rhombohedral Ag3CuF8 (R-3m), Au incorporated on the Cu sublattice, 1/4 substitution by PET-OMat-S (machine-learned potential) → ΔE_sub 2.0 eV
orthorhombic Nb2Pd3 (Fmmm) by SevenNet-0 (machine-learned potential) → mean atomic volume 16 Å³/atom
spinel Mg2VO4, Zr incorporated on the vanadium sublattice, 1/4 substitution by optPBE-vdW → N(E) within ~0.4 eV of E_F 0.284 states/eV per atom, spin polarization near E_F 99.15 %, total spin moment per cell 2.999 μ_B, maximum atom-resolved spin moment 1.060 μ_B
MnFeAl2, thin (110)-oriented layer, ~8 Å thick by HSE06 → theoretical energy gap 0.0 eV
tetragonal PtAu4 (I4/m), neutral Au on the Pt site, cell size N_atoms = 30 by LDA → N(E) within ~0.4 eV of E_F 0.337 states/eV per atom
cubic V6FeIr (Pm-3) by LDA → N(E) within ~0.4 eV of E_F 0.841 states/eV per atom
rhombohedral K4CdBi2 (R-3m), (11-20)-oriented surface, 6.1 Å slab by HSE06 → theoretical min. direct gap 0.992 eV
monoclinic La6AuAg (C2/m) by PBEsol → unit-cell parameter a 7.478 Å, unit-cell parameter b 7.475 Å, c-axis length 9.217 Å